La3AlGe [Pmc21]; r2SCAN; largest atomic moment: 0.09 μB; magnetisation: 0.00 T; size of the spin polarisation at Fermi level: 4 %; lead of parallel spins over the best other order: 4 meV per magnetic atom
Fm-3m BaO(100) on Cmc21 BaMgF4(010); r2SCAN+rVV10 with HSE06 band edges; valence offset (film less substrate): 5.17 eV; conduction offset (film less substrate): -1.06 eV
MgI2 on SbI3; r2SCAN+rVV10 with HSE06 band edges (remark: this method failed a lab check: barrier for holes); hole barrier from the lower sheet into the upper: 0.304 eV
monolayer GaGeTe stacked on monolayer MoxW1−xS2 (x = 0.25); r2SCAN+rVV10; binding energy: 15.2 meV/Å²; spacing: 3.63 Å; interface dipole: -0.0677 eV
tetragonal PaAs2(001) deposited on tetragonal TiAlN2(001) [rock salt (100)], lattice match 2; r2SCAN+rVV10; work of separation: 1.48 J/m²; shortest distance across: 2.63 Å; contact potential: 2.96 eV
oP10-CrB4(100) deposited on α-BiTaO4(010); r2SCAN+rVV10; shortest distance across: 1.78 Å; interface dipole: 0.668 eV
Ge/Al0.1875Ga0.8125As0.75Sb0.25, coherently strained to (110)-oriented GaAs; HSE06 + SOC; hole barrier from the first layer into the second: 0.296 eV; calculated first layer's gap: 0.711 eV; calculated second layer's gap: 1.20 eV
α-Ge3N4(10-10)/β-PbF2(110) stack; r2SCAN+rVV10 with HSE06 band edges; valence offset (film less substrate): 0.934 eV; conduction offset (film less substrate): -0.671 eV
cubic KCl(110)/cubic Si(110) stack, lattice match 2; r2SCAN+rVV10 with HSE06 band edges; valence offset (film less substrate): -4.20 eV; conduction offset (film less substrate): 1.28 eV
In2Se3-oct on ZrSeS; HSE06 with r2SCAN's spin-orbit shift; calculated lower sheet's gap: 1.38 eV; calculated upper sheet's gap: 1.50 eV
Ag(001) on top of HfO2(100) (polar orthorhombic hafnia structure); r2SCAN+rVV10 with HSE06 band edges; electron barrier: 1.77 eV
InAs/In0.8125Al0.125Ga0.0625P, coherently strained to (001)-oriented GaP0.1875Sb0.8125; HSE06 + SOC; electron barrier from the first layer into the second: 0.625 eV; hole barrier from the first layer into the second: 0.408 eV; calculated first layer's gap: 0.315 eV; calculated second layer's gap: 1.35 eV
monoclinic Ta2Se3(10-1) deposited on monoclinic Zn2V2O7(110); r2SCAN+rVV10 (remark: this method failed a lab check: work of separation); work of separation: 0.550 J/m²
orthorhombic IrSi(101) deposited on monoclinic Ba3P14(011); r2SCAN+rVV10 (remark: this method failed a lab check: work of separation); work of separation: 0.905 J/m²
cubic SnF3(111) deposited on hexagonal PbI2(0001) [4H polytype]; r2SCAN+rVV10; work of separation: 0.147 J/m²; shortest distance across: 3.39 Å; interface dipole: 0.225 eV
MgWRh2 [#139]; r2SCAN; formation energy: -0.18 eV/atom
R-3m KYS2(10-14) on Pm-3m BaSnO3(110), fit 2; r2SCAN+rVV10 with HSE06 band edges; valence offset (film less substrate): 2.17 eV; conduction offset (film less substrate): 2.84 eV
fcc Au(111) contact to grossite CaAl4O7(100), lattice match 2; r2SCAN+rVV10 with HSE06 band edges (remark: this method failed a lab check: a barrier's change between two metals on one substrate); electron barrier: 3.22 eV; hole barrier: 2.65 eV
tetragonal CuInSe2(110)/cubic InP(110) stack; r2SCAN+rVV10 with HSE06 band edges; valence offset (film less substrate): 0.226 eV; conduction offset (film less substrate): -0.415 eV
rhombohedral GaF3(01-12) deposited on orthorhombic antiperovskite Sr3SiO(010), lattice match 3; r2SCAN+rVV10; work of separation: 2.12 J/m²; shortest distance across: 1.86 Å; interface dipole: 4.93 eV
cubic perovskite BaPaO3; r2SCAN; density: 7.64 g/cm³; energy above competing phases: 57 meV/atom; cohesive energy: 6.84 eV/atom
GaAs/InxGa1−xAs (x = 0.4375), coherently strained to (001)-oriented AlAs; HSE06 + SOC; electron barrier from the first layer into the second: -0.347 eV; hole barrier from the first layer into the second: -0.144 eV; calculated first layer's gap: 1.27 eV; calculated second layer's gap: 0.781 eV
V-phase Sc2AlSi2; r2SCAN; shear modulus: 80 GPa; Young's modulus: 193 GPa
cubic TaN(100) contact to sulvanite-type Cu3VSe4(110); r2SCAN+rVV10 with HSE06 band edges (remark: this method failed a lab check: a barrier's change between two metals on one substrate); electron barrier: 0.565 eV; hole barrier: 1.13 eV